DFT results

1. HfIrSn (F-43m): PET-OMat-S (machine-learned potential) longitudinal speed of sound in a polycrystal 3.590 km/s, transverse speed of sound in a polycrystal 1.234 km/s, elastic Debye temperature 150.2 K